Simulation summary

Task: estimate the r²SCAN+rVV10//rev-vdW-DF2 result for the CH$_{2}$C(C)CH* + O* → CHC(C)CH* + OH* step on the (111) surface of Mo (remark: not checked against measurements).
Answer: energy of reaction with all species adsorbed separately 0.44 eV

Q: What does RPBE//rev-vdW-DF2 give for the reaction Ru(cymene)(chd)* → Ru(cyclo[CH2CHCHCHCHCH])(cymene)* + H* on Ru(10-15) (chd: 1,3-cyclohexadiene, cymene: p-cymene) (remark: this method puts whole depositions too far uphill)?
A: The energy of reaction with all species adsorbed separately is -0.55 eV.